delafossite copper indium oxide, Au_In center, 1 of 7 replaced by Hartree-Fock -> net spin magnetic moment per cell 2 Bohr magnetons, maximum atom-resolved spin moment 1.142 Bohr magnetons
Li₂TaNbO₆ in P4mm, #99, Ti_Nb center, 1 of 4 replaced by r²SCAN -> net spin magnetic moment per cell 1 Bohr magnetons, maximum atom-resolved spin moment 0.201 Bohr magnetons
chromium diarsenide in Pnn2, #34, Oᵢ⁰ center, 36-atom supercell by HSE06 (remark: doubtful) -> net spin magnetic moment per cell 0.250 Bohr magnetons, maximum atom-resolved spin moment 2.975 Bohr magnetons
NaAgCl₆ in P1̄, #2, V_Cl⁰ center (3-fold site), 32-atom supercell by LDA -> net spin magnetic moment per cell 1 Bohr magnetons, maximum atom-resolved spin moment 0.292 Bohr magnetons
Cs₂K₂OsO₄ in C2/m, #12, Sb_Os center, 1 of 4 replaced by r²SCAN -> net spin magnetic moment per cell 7 Bohr magnetons, maximum atom-resolved spin moment 0.959 Bohr magnetons
chalcopyrite CuAlS2 in I-42d, Fe substituting for Cu, 1 in 8 by PBEsol -> net spin magnetic moment per cell 3 Bohr magnetons, maximum atom-resolved spin moment 2.392 Bohr magnetons
Cr₂Ti₂NbN₅ in I4mm, #107, V_N⁰ center (next to 1 Cr, 4 Nb and 1 Ti), 50-atom supercell by r²SCAN (remark: not the ground state; doubtful) -> net spin magnetic moment per cell 26.4 Bohr magnetons
Li₂LaYTe₄ in P2/m, #10, Li_Y⁰ center, 32-atom supercell by PBEsol (remark: doubtful) -> net spin magnetic moment per cell 0.399 Bohr magnetons, maximum atom-resolved spin moment 0.056 Bohr magnetons
V₂Pt₉Au in P4/mmm, #123, Va_Pt⁰ center (site 1 of 4), 24-atom supercell by v2-sregTM (remark: doubtful) -> net spin magnetic moment per cell 1.965 Bohr magnetons
Sm2MnNiO6 in P21/c, neutral Ni-on-Mn antisite, 40-atom cell by SCAN+rVV10 -> net spin magnetic moment per cell 57 Bohr magnetons, maximum atom-resolved spin moment 4.946 Bohr magnetons
Rb3KAu2Sb2 in Pm, neutral Rb vacancy (site 3 of 3), 32-atom cell by LDA (remark: doubtful: the moment doesn't fit the electron count, so bands are partly filled on this k-mesh) -> net spin magnetic moment per cell 0.538 Bohr magnetons, maximum atom-resolved spin moment 0.105 Bohr magnetons
cobalt dioxide, Ni_Co center in a sheet, 1 of 12 replaced by HSE06 -> net spin magnetic moment per cell 11 Bohr magnetons, maximum atom-resolved spin moment 1.087 Bohr magnetons
Li₂VGeO₅ in P4/nmm, #129, Bi_Ge center, 1 of 4 replaced by BEEF-vdW -> net spin magnetic moment per cell 3 Bohr magnetons, maximum atom-resolved spin moment 0.738 Bohr magnetons
RbAuTe in P63/mmc, Sb substituting for Te, 1 in 8 by B1WC (remark: doubtful) -> net spin magnetic moment per cell 0.498 Bohr magnetons, maximum atom-resolved spin moment 0.060 Bohr magnetons
lutetium(III) telluride in R3̄, #148, Zr_Lu center (site 2 of 3), 1 of 12 replaced by r²SCAN -> net spin magnetic moment per cell 1 Bohr magnetons, maximum atom-resolved spin moment 0.552 Bohr magnetons
InAl₇As₇Sb in Cm, #8, Al_As⁰ center (site 1 of 7), 48-atom supercell by PBEsol (remark: doubtful) -> net spin magnetic moment per cell 0.500 Bohr magnetons, maximum atom-resolved spin moment 0.072 Bohr magnetons
Sr₃ScRhO₆ in R3̄c, #167, La_Sr center, 1 of 12 replaced by r²SCAN -> net spin magnetic moment per cell 1 Bohr magnetons, maximum atom-resolved spin moment 0.355 Bohr magnetons
TiSi2-type RuAl₂, Fe_Al center, 1 of 32 replaced by r²SCAN -> net spin magnetic moment per cell 4.926 Bohr magnetons, maximum atom-resolved spin moment 3.390 Bohr magnetons
In5Ga3As8 in Pm, neutral As vacancy (site 5 of 8), 32-atom cell by r2SCAN+D3(BJ)-ATM (remark: doubtful) -> net spin magnetic moment per cell 0.481 Bohr magnetons, maximum atom-resolved spin moment 0.056 Bohr magnetons
hafnium germanate in C2/c, #15, Na_Hf center, 1 of 4 replaced by r²SCAN -> net spin magnetic moment per cell 3 Bohr magnetons, maximum atom-resolved spin moment 0.572 Bohr magnetons
Cu₃Mo₂O₉ in P1̄, #2, Cr_Mo center (site 2 of 2), 1 of 4 replaced by LDA+U -> net spin magnetic moment per cell 4.003 Bohr magnetons, maximum atom-resolved spin moment 0.633 Bohr magnetons
Nb₂MoSi₂ in P4/mbm, #127, Cr_Mo center, 1 of 6 replaced by vdW-DF (remark: doubtful) -> net spin magnetic moment per cell 1.824 Bohr magnetons
CoPdNi₁₄ in Amm2, #38, V_Ni⁰ center (site 4 of 7), 48-atom supercell by PBEsol (remark: doubtful) -> net spin magnetic moment per cell 32.4 Bohr magnetons
delta-lithium aluminate, V_Al⁰ center, 40-atom supercell by PBEsol+SOC -> net spin magnetic moment per cell 3 Bohr magnetons, maximum atom-resolved spin moment 0.465 Bohr magnetons, magnitude of the largest atomic orbital magnetic moment 0.004 Bohr magnetons
RaPo₃ in P4/mbm, #127, As_Po center (6-fold site), 1 of 24 replaced by N12 (remark: doubtful) -> net spin magnetic moment per cell 0.242 Bohr magnetons, maximum atom-resolved spin moment 0.038 Bohr magnetons
Mn₃Al₂Si₃ in P1̄, #2, P_Si center (next to 1 Al and 6 Mn), 1 of 12 replaced by r2SCAN+rVV10 (remark: doubtful) -> net spin magnetic moment per cell 10.94 Bohr magnetons
Cd₃S₂Te in P6₃mc, #186, Cd_Te⁰ center, 48-atom supercell by WC (remark: doubtful) -> net spin magnetic moment per cell 0.002 Bohr magnetons
Y₃SbO₇ in Cmcm, #63, Ge_Sb center, 1 of 4 replaced by r²SCAN -> net spin magnetic moment per cell 1 Bohr magnetons, maximum atom-resolved spin moment 0.178 Bohr magnetons
Rb2Co2NiS4 in Fmmm, neutral Ni vacancy, 36-atom cell by r²SCAN -> net spin magnetic moment per cell 10 Bohr magnetons, maximum atom-resolved spin moment 1.226 Bohr magnetons
Sr₂SnI₆ in R3̄m, #166, Snᵢ⁰ center, 36-atom supercell by rVV10 (remark: doubtful) -> net spin magnetic moment per cell 0.221 Bohr magnetons, maximum atom-resolved spin moment 0.095 Bohr magnetons
HgInAsSe in R3m, Ti substituting for In, 1 in 7 by LDA -> net spin magnetic moment per cell 0.901 Bohr magnetons, maximum atom-resolved spin moment 0.595 Bohr magnetons
Hf2Fe2Zn in P4/mbm, Co substituting for Fe, 1 in 12 by HSE06 (remark: doubtful) -> net spin magnetic moment per cell 20.07 Bohr magnetons